Calculated properties

At the r2SCAN+rVV10 shifted to the HSE06 gap level, Rb4Ce3NpS8 in R-3m, No. 166 shows a refractive index perpendicular to the c axis at 589 nm of 2.42 and a refractive index along the c axis at 589 nm of 2.11.

According to r2SCAN+U shifted to the HSE06 gap, AgNiF6 in R-3, No. 148 has a refractive index perpendicular to the c axis at 589 nm of 1.38 and a refractive index along the c axis at 589 nm of 0.97.

At the r2SCAN shifted to the HSE06 gap level, NpP2ClO8 in C2/m shows a refractive index n for 589 nm light polarised at 23° to the c axis of 2.00, a refractive index at 589 nm for light polarized at 16° to b of 2.16 and an index of refraction at 589 nm along a principal axis tilted 42° from a of 2.66.

According to r2SCAN shifted to the HSE06 gap, NdCrOS2 in C2/m, No. 12 has an index of refraction at 589 nm along a principal axis tilted 22° from a of 3.03, a refractive index n for 589 nm light polarised at 22° to the c axis of 3.33 and a real part of the refractive index for E ∥ b at 589 nm of 3.67.

According to r2SCAN+rVV10 shifted to the HSE06 gap, CsAgInBr6 in C2 has an index of refraction at 589 nm along a principal axis tilted 16° from a of 1.80, a refractive index n for 589 nm light polarised at 21° to the c axis of 2.15 and an index of refraction at 589 nm for light polarized almost perpendicular to the ac-plane of 2.97.

According to r2SCAN shifted to the HSE06 gap, LaGe3N5 in P2_12_12_1, No. 19 has an index of refraction along a at a wavelength of 589 nm of 2.34, a real part of the refractive index for E ∥ b at 589 nm of 2.32 and a refractive index along the c axis at 589 nm of 2.33.

According to r2SCAN+U shifted to the HSE06 gap, NaAc2WO6 in R-3, No. 148 has a refractive index perpendicular to the c axis at 589 nm of 2.00 and a refractive index along the c axis at 589 nm of 1.94.

At the r2SCAN shifted to the HSE06 gap level, CsMgCl3·6H2O in C2/c, No. 15 shows a refractive index at 589 nm normal to the bc plane of 1.51, a refractive index along the c axis at 589 nm of 1.52 and a real part of the refractive index for E ∥ b at 589 nm of 1.53.

At the r2SCAN+rVV10 shifted to the HSE06 gap level, C14H13AgClN5O4 in P2_1/m, No. 11 shows a refractive index n for 589 nm light polarised at 39° to the c axis of 1.61, a real part of the refractive index for E ∥ b at 589 nm of 1.82 and an index of refraction at 589 nm along a principal axis tilted 31° from a of 2.27.

At the r2SCAN+U+rVV10 shifted to the HSE06 gap level, C4H6Mn2O6 in P2_1/c, No. 14 shows a refractive index at 589 nm nearly normal to the ab plane of 1.61, an index of refraction at 589 nm along a principal axis tilted 8° from a of 1.70 and a real part of the refractive index for E ∥ b at 589 nm of 1.75.

At the r2SCAN+rVV10 shifted to the HSE06 gap level, epsilon-gallium(II) telluride in P-6m2, No. 187 shows a refractive index perpendicular to the c axis at 589 nm of 3.41 and a refractive index along the c axis at 589 nm of 3.27.

At the r2SCAN+rVV10 shifted to the HSE06 gap level, CsZnInAs2 in C2/m, No. 12 shows a refractive index along the c axis at 589 nm of 3.16, a real part of the refractive index for E ∥ b at 589 nm of 3.41 and a refractive index at 589 nm normal to the bc plane of 3.86.

According to r2SCAN shifted to the HSE06 gap, Cs3BiPa2O9 in P-3m1, No. 164 has a refractive index perpendicular to the c axis at 589 nm of 2.35 and a refractive index along the c axis at 589 nm of 2.34.

At the r2SCAN+rVV10 shifted to the HSE06 gap level, BaPbHgO2Br2 in Cm, No. 8 shows a refractive index at 589 nm nearly normal to the ab plane of 2.14, a real part of the refractive index for E ∥ b at 589 nm of 2.17 and an index of refraction at 589 nm along a principal axis tilted 6° from a of 2.21.

At the r2SCAN+U shifted to the HSE06 gap level, Cu3FeO6 in Cmmm shows an index of refraction along a at a wavelength of 589 nm of 4.67, a real part of the refractive index for E ∥ b at 589 nm of 4.81 and a refractive index along the c axis at 589 nm of 4.13.

According to r2SCAN+rVV10 shifted to the HSE06 gap, KTlReCl6 in P-31c, No. 163 has a refractive index perpendicular to the c axis at 589 nm of 1.96 and a refractive index along the c axis at 589 nm of 1.95.